## Hf4SnSe9Te in Cm, #8, neutral Se-site vacancy (site 9 of 9), 30-atom cell, from the pure elements
PET-OMat-S+D3(BJ) (machine-learned potential) results
formation enthalpy: 3.07 eV